Simulation summary

- rhombohedral ZrS₂ (R-3m, No. 166), free carriers (electrons): HSE06 + SOC Seebeck coefficient at 300 K (doping 1e+18 per cm³) -566 μV/K, Seebeck coefficient at 300 K (doping 1e+19 per cm³) -369 μV/K, Seebeck coefficient at 300 K (doping 1e+20 per cm³) -184 μV/K, Seebeck coefficient at 300 K (doping 1e+21 per cm³) -51 μV/K
- orthorhombic HgCu₂GeSe₂S₂ (Fmm2, No. 42), free carriers (electrons): HSE06 + SOC Seebeck coefficient at 300 K (doping 1e+18 per cm³) -223 μV/K, Seebeck coefficient at 300 K (doping 1e+19 per cm³) -78 μV/K, Seebeck coefficient at 300 K (doping 1e+20 per cm³) -31 μV/K
- CsGeTaS5 (P-1), electrons: r²SCAN + SOC (remark: The undoped crystal's own electrons and holes change the coefficient by 10 μV/K or more up to 10¹⁸ per cm³ at 900 K, and the second set's often at heavier doping and lower temperature too. Those values hang on the gap, and on giving electrons and holes the same relaxation time. r2SCAN usually makes a gap too narrow. HSE06 gives these bands a gap of 1.70 eV) Seebeck coefficient at 300 K (doping 1e+18 per cm³) -533 μV/K, Seebeck coefficient at 300 K (doping 1e+19 per cm³) -335 μV/K, Seebeck coefficient at 300 K (doping 1e+20 per cm³) -143 μV/K, Seebeck coefficient at 300 K (doping 1e+21 per cm³) -21 μV/K
- YScO2Te (P21/m), electrons: r²SCAN + SOC Seebeck coefficient at 300 K (doping 1e+18 per cm³) -519 μV/K, Seebeck coefficient at 300 K (doping 1e+19 per cm³) -322 μV/K, Seebeck coefficient at 300 K (doping 1e+20 per cm³) -143 μV/K, Seebeck coefficient at 300 K (doping 1e+21 per cm³) -49 μV/K